First-principles data

Formula  Symmetry  Case  Theory  Remark  Surface energy [J/m2]  observed
rutile (titania)  -  (001) surface, thickness t = 4.4 Å  revPBE  doubtful: it includes the strain energy of another functional's geometry  1.7  TiO2 (rutile, P42/mnm): mean surface energy = 2.2 J/m² (calorimetry)
Mg4ZnO5  C2/m  (100) surface, 12.9 Å film  SevenNet-l3i5+D3(BJ) (machine-learned potential)  -  3.3  -
Al  Fm-3m  (001) surface, 18.1 Å film  PBEsol  -  1.2  Al (Fm-3m): mean surface energy = 1.08 J/m² (at the melting point)
Hf2CN  Pmmn, orthorhombic  (010) surface, thickness t = 6.9 Å  PBEsol  doubtful: it includes the strain energy of another functional's geometry  1.9  -
TiNbGe2Si2  C2, monoclinic  (100) surface, thickness t = 8.5 Å  r2SCAN  doubtful: it includes the strain energy of another functional's geometry  1.8  -
Rh3Al  P63/mmc, hexagonal  (0001) surface, thickness t = 8.6 Å  BLYP  doubtful: it includes the strain energy of another functional's geometry  1.2  -
Ta2W2Mo  Cm, monoclinic  (010) surface, thickness t = 6.7 Å  r2SCAN+rVV10  doubtful: it includes the strain energy of another functional's geometry  3.5  -
In5As4Sb  I-4m2, tetragonal  (100) surface, thickness t = 8.8 Å  PET-MAD-S 1.6+D3(BJ) (machine-learned potential)  -  0.7  -
PtNiSi2  Pmn21  (100) surface, 3.5 Å film  PBE  -  1.5  -
Ag2IBr  P4/nmm, tetragonal  (100) surface, thickness t = 4.3 Å  PET-OMat-S (machine-learned potential)  -  0.0  -
Cd5SeTe4  R3m, rhombohedral  (11-20) surface, thickness t = 4.5 Å  PET-OMat-S+D3(BJ) (machine-learned potential)  -  0.3  -
InCu3O2  R-3m, rhombohedral  (0001) surface, thickness t = 13.0 Å  PBEsol  -  0.1  -
zinc-blende beryllium sulphide  -  (110) surface, thickness t = 5.2 Å  PET-MAD-S 1.6+D3(BJ) (machine-learned potential)  -  0.9  -
cubic strontium disilicide  -  (001) surface, thickness t = 6.6 Å  revPBE  doubtful: it includes the strain energy of another functional's geometry  0.7  -
Ru3Ni  Pmmm  (110) surface, 6.5 Å film  PBE  doubtful: it includes the strain energy of another functional's geometry  2.1  -
RuNiGeSi  P21, monoclinic  (100) surface, thickness t = 14.0 Å  PBE  -  1.5  -
Lu  P63/mmc  (0001) surface, 5.5 Å film  WC  doubtful: it includes the strain energy of another functional's geometry  1.2  -
NaFeAs  P4/nmm  (100) surface, 7.9 Å film  PBE  doubtful  1.0  -
AlN  F-43m  (110) surface, 6.2 Å film  r2SCAN  -  2.5  -
yttrium scandate  R3c, rhombohedral  (11-20) surface, thickness t = 11.1 Å  SevenNet-l3i5 (machine-learned potential)  -  1.2  -
Cd3ZnS2Se2  Cm, monoclinic  (010) surface, thickness t = 4.1 Å  PBEsol  -  0.3  -
3C-elemental silver  -  (001) surface, thickness t = 10.4 Å  LDA  doubtful: it includes the strain energy of another functional's geometry  1.2  Ag (Fm-3m): mean surface energy = 1.13 J/m² (solid-vapor interface)
double perovskite Ba2LiOsO6  -  (110) surface, thickness t = 11.4 Å  PET-OMAD-S (machine-learned potential)  -  0.7  -
SnSiO4  I41/amd, tetragonal  (110) surface, thickness t = 9.3 Å  rigid-ion Morse (force field)  -  2.1  -